When the (111) facet of cobalt aluminide (CoAl) (Pm-3m, cubic) (16.3 Å slab, with a stepped cut in a cell of 3.99 × 6.91 Å, for the Co atom 1.45 Å below the outermost atom) is calculated with DFT (r2SCAN), the QTAIM atomic charge is -2.28 e and the minimum Co-Al distance is 2.383 angstrom.
When polar o-ZrO2 with 6.25% of the cations replaced by Nd and 1.56% of the O sites left vacant as compensation ((111) film at 0% biaxial strain, one quasi-random Zr30Nd2O63 cell, uniform polarization reversal with the polar and spacer layers swapping roles) is calculated with DFT (LDA) (remark: the same calculation in r2SCAN+rVV10 missed its lab check; real films switch at far lower fields), the intrinsic E_c from the steepest slope of the path (forward) is 7.1 MV/cm and the backward-switching intrinsic E_c, from the steepest gradient of the energy–polarization path is 4.7 MV/cm.
We ran DFT (r2SCAN) on interstitial H in the near-interface region of the HfO2/In-terminated InP(001) system (4.5 Å into the InP from interface 2, the lower cation-terminated (001) face of InP against HfO2, bonded to 1 H at charge +1, bonded to 1 In at charge -1, Fermi level at the VBM of InP, against H2 molecules) (remark: one site in one model; its depth differs with its charge; not checked against measurements) and found that its E^f (q = -1) is 2.12 eV.
When an N atom (bonded to 2 C and Ta; accepting an H bond from O; one of 3 alike) of intact adsorbed Ta(NtBu)(NMe2)3 on hydroxylated α-Al2O3(0001) surface with 15.3 bridging OH groups per nm² (coverage 0.73 per nm²) is calculated with r2SCAN ΔSCF on r2SCAN+rVV10 geometries (remark: its lab check passed, but had no case like this), the N 1s binding energy (referenced to the vacuum level of the adsorbate-free surface, calibrated to one measured line) is 402.31 eV.
When a Cl atom (bonded to Mo, and to Si and Co of the surface; one of 2 alike) of intact adsorbed MoCl5 on clean CoSi2(111) with the surface stacking sequence Si/Co/Si (coverage 0.91 per nm²) is calculated with PBEsol ΔSCF on r2SCAN+rVV10 geometries (remark: not checked against measurements; at best metastable, as a reacted form is lower), the Cl 2p3/2 binding energy shift relative to Cl bonded to H in gas-phase HCl (work function of the adsorbate-free surface added) is -3.32 eV.
We ran hybrid DFT (HSE06) on lithium at an interstitial site neighboring a substitutional tin dopant in diamond-cubic germanium (Fd-3m, cubic) (at the measured lattice, charge +1, C2v symmetry, local vibrational mode: the highest of 3) and found that its harmonic frequency calculated in the 64-atom host supercell with one k-point is 375 cm-1.
We ran DFT (r2SCAN) on rhenium at an interstitial site in zirconium nitride (ZrN) (Fm-3m, cubic) (remark: not checked against measurements) and found that its dissolution energy of Re, referenced to bulk Re is 10.05 eV.
When gaseous SnCl3(NCO) (name: trichloro(isocyanato)tin) is calculated with binary-encounter-Bethe (BEB) theory on G0W0 levels//ωB97X-D3(BJ) (remark: this method missed its lab check), the maximum total ionisation cross section by electron impact is 17.1 Å².
We ran DFT (LDA) on Ga-substituted Pbca ZrO2 (antipolar orthorhombic), Ga/(all cations) = 6.25%, compensating O vacancy site fraction = 1.56% (clamped to the polar phase's (001) plane at -2% biaxial strain, in its own lowest orientation, one quasi-random Zr30Ga2O63 cell) (remark: not checked against measurements) and found that its theoretical band-gap energy (counting any defect levels) is 3.52 eV.
When substitutional lithium on the gallium site in beta-gallium oxide (charge +1, spin 3/2, on the Ga site with 4 O at a mean 1.84 Å, about Cs symmetry, nucleus: O with 1 Li at 1.93 Å and 2 Ga at 2.03 Å, with the most spin) is calculated with r2SCAN on HSE06 geometries (remark: the ground state is unsure), the oxygen-17 quadrupole coupling constant (QCC) is -13.7 MHz and the atomic spin population (Voronoi partitioning) is 0.877 electrons.
When hydrogen at an interstitial site neighboring a missing nitrogen atom in β-silicon nitride (on the N site with 3 Si neighbours at a mean 1.74 Å, net spin 1 μB at charge -1 and 0 μB at charge -2, in a metastable form at charge -1) is calculated with HISS (remark: one charge is never the lowest (negative U); this method missed its lab check), the ε(-/2-) − E_v is 3.89 eV and the E_c − ε(-/2-) is 2.73 eV.
We ran DFT (r2SCAN) on substitutional antimony on the carbon site in Ti2AlC (P63/mmc, hexagonal) and found that its net Bader charge of antimony is -1.14 e, its Sb magnetic moment is 0 μB, its V_rel is 26.0 Å^3, its minimum Sb-Ti distance is 2.45 angstrom and its minimum Sb-C distance is 3.10 angstrom.
When substitutional cobalt on the zirconium site in monoclinic zirconia (charge +2, spin 5/2, about C1 symmetry, nucleus: Zr with 7 O at 2.02 to 2.28 Å, 3.93 Å from the atom with the most spin) is calculated with hybrid DFT (HSE06) (remark: hardly checked against measurements for such a metal; a lower, rearranged state exists; the ground state is unsure; the isotropic part is numerically unsure by about 3 MHz; the isotropic part lacks core polarization), the ⁹¹Zr Fermi contact term A_iso is 4.05 MHz.
We ran r2SCAN+rVV10 with HSE06 band edges on substitutional palladium on the gallium site in GaAlSb2 (P-4m2, tetragonal) (an ordered alloy) (remark: spin-orbit coupling matters here, and is left out; less sure for a partly filled d or f shell; a charge may not be stable; a lower state may be missing) and found that its ε(-/2-) − E_v is 0.91 eV and its E_c − ε(-/2-) is 0.18 eV.
When a Si atom (bonded to N and 3 C; one of 2 alike) of intact adsorbed SiMe3(NHSiMe3) on bare hexagonal La2O3(0001) (coverage 0.83 per nm²) is calculated with HSE06 ΔSCF on r2SCAN+rVV10 geometries (remark: not checked against measurements; a little less sure, as it converged slowly), the Si 2p3/2 core-electron binding-energy shift relative to Si with N and 3 C neighbours in gas-phase SiMe3(NHSiMe3) is -0.41 eV.
When fluorine at an interstitial site neighboring substitutional germanium on the gallium site in wurtzite gallium nitride (P63mc, hexagonal) (charge +1, spin 1/2, about C1 symmetry, nucleus: Ga with 4 N at 1.95 to 1.97 Å, 2.65 Å from the atom with the most spin) is calculated with PBEsol on HSE06 geometries (remark: this charge is never the stable one; the isotropic part lacks core polarization), the A_iso(⁶⁹Ga) is -18.7 MHz and the anisotropic part (A∥ − a_iso)/2 of the ⁶⁹Ga hyperfine interaction is 1.06 MHz.
We ran HISS on a regular Al-O bond near the interface of Al2SiO5 on GaN(0001) (1.4 Å into the amorphous Al2SiO5 from interface 1, the Ga face, (0001), of GaN against Al2SiO5, total charge 0, reaction: Al-O + H2 → Al-H + H-O) (remark: one path at one site in one model; the bonds that change differ from those named; not checked against measurements) and found that its E_a (forward) is 2.75 eV, its activation energy of the reverse reaction is 0.72 eV and its energy difference between final and initial states, E_f − E_i is 2.03 eV.
We ran LAK with a full core hole on r2SCAN geometries on an O atom (neighbours Ga at 1.84 Å (which has 4 O), Zn at 1.91 Å (4 O), Zn at 1.93 Å (4 O)) in amorphous In-Ga-Zn oxide (In:Ga:Zn = 1:1:2) (defect-free, quenched sample 5, 1 eV broadening, energy scale calibrated to ZnO's measured peak) (remark: such values missed their lab check; a learned potential made the glass) and found that its O K-edge absorption threshold (taken at a cross-section of 0.25 Mb) is 532.05 eV, its centre of gravity of the oxygen K-edge X-ray absorption spectrum over 528–548 eV is 538.53 eV and its O K-edge absorption peak energy (single peak) is 536.4 eV.
When a Si vacancy near the interface of HfO2/SiO2 on Si(110) (6.5 Å into the Si from interface 4, the lower (110) face of Si against SiO2, at a site bonded to 4 Si) is calculated with hybrid DFT (HSE06) (remark: one site in one model; one charge is only metastable; a nearby site is lower; a lower state of another sort isn't counted; this method missed its lab check), the thermodynamic transition level ε(+2/+1) relative to the Si valence band maximum is -0.17 eV, the separation of the Si conduction-band bottom from the +2/+1 charge-state transition level, E_CBM − ε is 1.29 eV, the (+2/+1) charge transition level above the a-HfO2 VBM is 2.40 eV, the E_CBM(a-HfO2) − ε(+2/+1) is 3.16 eV, the (+2/+1) charge transition level above the a-SiO2 VBM is 3.41 eV and the E_CBM(a-SiO2) − ε(+2/+1) is 4.07 eV.
When the gas-phase abstraction Ti(CH3CH(CH3)O)4 + H → Ti(CH3CH(CH3)O)3(CH3C(CH3)O) + H2 is calculated with r2SCAN-D4//ωB97X-D3(BJ) (remark: the same calculation in ωB97M-V missed its lab check on transition metals' reaction enthalpies), the H(products) − H(reactants) at 298 K is -78.2 kJ/mol.
We ran hybrid DFT (HSE06) on a substitutional O at the N dangling-bond site (two Si neighbours) close to the Si3N4/GaN polar-face interfaces (2.5 Å into the amorphous Si3N4 from interface 2, the N face, (000-1), of GaN against Si3N4) (remark: one site in one model; the glass itself may hold the carrier; its depth differs with its charge; this method missed its lab check) and found that its E_t − E_v (+1/0), GaN is 0.80 eV.
We ran DD-PBE0 on HSE06 geometries on an oxygen self-interstitial neighboring an oxygen self-interstitial in hafnium oxide (HfO2) (Pca21, orthorhombic) (charge -1, spin 1/2, about C1 symmetry, nucleus: Hf with 8 O at 2.03 to 2.29 Å, 4.29 Å from the atom with the most spin) (remark: this charge is never the stable one; the electron may be partly the host's own; the isotropic part lacks core polarization) and found that its ¹⁷⁷Hf Fermi contact hyperfine interaction is 8.61 MHz and its ¹⁷⁷Hf anisotropic hyperfine parameter b (A∥ = a + 2b) is 3.91 MHz.
When H2* + F* ⟶ HF* + H* over the Si termination of HfSi(210) (axes b < c < a) is calculated with harmonic transition-state theory on r2SCAN+rVV10//rev-vdW-DF2 (remark: the same calculation in rev-vdW-DF2 missed its lab check on barriers), the log10 of the forward rate constant in s⁻¹ at 200 °C, per site at unit coverages is -5.0, the log10 of the forward rate constant in s⁻¹ at 300 °C, per site at unit coverages is -2.0, the log10 of the forward rate constant in s⁻¹ at 400 °C, per site at unit coverages is 0.1 and the log10 of the backward rate constant in site⁻¹ s⁻¹ at 300 °C and unit coverages is 9.5.
When a C atom (in C7H18NSi, which has no bond to the surface; bonded to 2 H and 2 C; one of 2 alike) of reacted trimethyl(pyrrolidino)silane (turned into C7H18NSi (with H from the slab, with no bond to the surface)) on SiO2 (amorphous, 4.1 surface OH per nm²) (coverage 0.69 per nm²) is calculated with PBEsol ΔSCF on r2SCAN+rVV10 geometries (remark: not checked against measurements; one small patch, and a learned potential made the glass; the surface is metastable, as it has a lower form; other products may be lower), the core-level C 1s binding-energy shift (relative to C bonded to 2 H and 2 C in gaseous SiMe3(NC4H8)) is 0.10 eV.
When the gas-phase dissociative electron attachment e⁻ + SeMe(OtBu) → Se(OtBu) + CH3⁻ is calculated with CCSD(T)//ωB97X-D3(BJ) (remark: not checked against measurements), the 0 K thermochemical limit for the reaction is 2.46 eV.
We ran B3LYP-D4/C-PCM on the third transition state of the Si-Ge cleavage reaction in the aqueous etching of SiGe by HF (modeled with the SiF3-Ge(GeH3)3 cluster) (3 further explicit waters, etchant at 1 mol/L, associative path; at this point: Si-O forms and H transfer) and found that its Si–Ge distance to the leaving group is 4.211 angstrom, its imaginary frequency magnitude is 930 cm-1, its length of the forming Si–O bond is 2.036 angstrom and its ∠(incoming group···central atom–leaving group) is 89 degrees.
When boron at an interstitial site in sphalerite-type cadmium telluride (in the lowest form on its migration path) is calculated with hybrid DFT (HSE06) (remark: not checked against measurements), the lowest principal value of the elastic dipole tensor for q = +3, E_F = E_VBM (positive = expansive) is 15.9 eV, the elastic dipole tensor, middle principal component, q = +3, E_F at VBM, positive if the defect expands the lattice is 15.9 eV and the maximum principal elastic dipole, charge +3, E_F − E_VBM = 0 (positive for expansion) is 17.4 eV.
We ran RPBE//rev-vdW-DF2 on the SiCH3* → CH3* + Si* step on the (001) face of Al/Cu-terminated η2-CuAl, indexed with b < c < a (remark: not checked against measurements) and found that its reaction energy with each species adsorbed separately is -0.07 eV.
When Al on Zr's site next to Ti on Hf's site in HfZrO4 (Pc) (polar orthorhombic phase, Hf and Zr in alternate (001) planes, charge 0, spin 1/2, about C1 symmetry, nucleus: Al with 6 O at 1.92 to 1.98 Å, part of the defect, 1.97 Å from the atom with the most spin) is calculated with r2SCAN on HSE06 geometries (remark: a lower, rearranged state exists), the aluminum-27 nuclear quadrupole coupling eQV_zz/h is 3.10 MHz and the atomic spin population (Voronoi partitioning) is -0.009 electrons.
We ran rev-vdW-DF2 on an ordered monolayer of the phosphonic acid C2H7O3P (R-PO(OH)2 → RPO3H* + ½ H2, R = ethyl) on bare RuAl(110) (3.19 molecules per nm², 2 per cell) (remark: this kind of calculation missed its lab check; r2SCAN+rVV10's magnetism here may be an artefact) and found that its film thickness from the topmost atom of the uncoated substrate to the topmost atom of the monolayer, ignoring hydrogen is 4.5 angstrom.
We ran rev-vdW-DF2 on r2SCAN+rVV10 geometries on one F atom on free-standing graphene with a trivacancy (remark: r2SCAN+rVV10 missed the one such barrier measured; partly strain, at r2SCAN+rVV10's lattice constant) and found that its relative energy ΔE at the permeation TS (vs. free atom) is -5.11 eV, its energy at the through-sheet transition state with respect to half a F2 molecule is -3.93 eV and its TS energy for passing through the layer relative to the pristine-layer adatom is -3.22 eV.
We ran ωB97M-V/SMD//B3LYP-D4 with 12 explicit outer waters on the aqueous-phase ligand exchange [Au(NO3)(H2O)3]²⁺ + NO3⁻ → [Au(NO3)2(H2O)2]⁺ + H2O (ligand, in any protonation state: nitrate) (remark: this method missed its lab check; the method's mean absolute error on like measurements is 2.5 log units) and found that its lg K for complex formation at 25 °C is 1.4 and its Δ_rG° at 25 °C is -8.0 kJ/mol.